DFT results

compound & system & functional & remark & barrier height from the separately adsorbed reactants [eV] \\
\hline
reaction MoCl5* + H* → MoCl4* + HCl* on Si-terminated tetragonal MoSi2(112) precovered with 7.3 H per nm² & 1.24 nm² of surface per periodic cell & rev-vdW-DF2 & this method missed its lab check on clean surfaces' barriers; the layer rearranges into a higher form than its reference, and a lower one may exist; it may split as it lands; the surface itself rearranges; the barrier may be too low, as DFT didn't follow the whole path; DFT didn't follow the whole path & 1.91 \\
surface step MoOCl$_4$* + H* → MoOCl$_3$* + HCl* on an Mo(110) slab carrying 10.7 preadsorbed H atoms per nm² & 1.12 nm² of surface per periodic cell & rev-vdW-DF2 & this method missed its lab check on clean surfaces' barriers; an adsorbed state may be short-lived; it may split as it lands; the layer rearranges into a higher form than its reference, and a lower one may exist; only an estimate, as no saddle converged & 2.12 \\
reaction Rh(C2H4)2(Cp)* + O* → Rh(C2H4)2* + cyclo[CH(O)CHCHCHCH]* on Rh(211) & - & r²SCAN+rVV10//rev-vdW-DF2 & the same calculation in rev-vdW-DF2 missed its lab check; the barrier may be far too high, as the path may not begin at the reactant's lowest pose; only an estimate, as no saddle converged; the slab's lower magnetic state isn't used & 0.83 \\
reaction Ir(EtCp)(chd)* + O* → Ir(cyclo[CH2CHCHCHCHCH])(EtCp)* + OH* on Ir(211) & chd: 1,3-cyclohexadiene & rev-vdW-DF2 & this method missed its lab check; a much lower path may exist & 1.86 \\